Q: What does PBE give for the (001) face of Ta4N5 in #87 (film 4.3 angstroms in thickness) (remark: doubtful)?
A: The average DOS within approximately ±0.2 eV of the Fermi level is 0.147 states/eV per atom.

Task: estimate the r2SCAN result for the (010) face of CoNiAl5 in #8 (film 7.0 angstroms in thickness).
Answer: average DOS within approximately ±0.2 eV of the Fermi level 0.533 states/eV per atom

Task: estimate the LDA result for CuSnO2 in P4mm.
Answer: average DOS within approximately ±0.2 eV of the Fermi level 0.479 states/eV per atom and avg. Fermi velocity v_F 3.091 10⁵ m/s

Q: What does PBE give for the (001) face of W2MoSi6 in #71 (film 4.8 angstroms in thickness)?
A: The average DOS within approximately ±0.2 eV of the Fermi level is 0.890 states/eV per atom.